Computed values

RPBE + transition-state theory with a kT/h prefactor predicts that an interfacial Si dangling bond (O₂Si back-bonds) at the Si(111)/SiO2 interface (1.4 Å into the amorphous SiO2 from interface 1, total charge 0, reaction: Si• + H2O → Si-OH + H) (remark: one path at one site in one model; the bonds that change differ from those named; the released atom ends up bonded, not free; an end point may not be fully relaxed; only one step of a longer route, starting from an intermediate; not checked against measurements) has a log10 kr (s⁻¹, ZPE-corrected, T = 125 °C) of 6.8 and a log10 kr (s⁻¹, ZPE-corrected, T = 400 °C) of 9.5.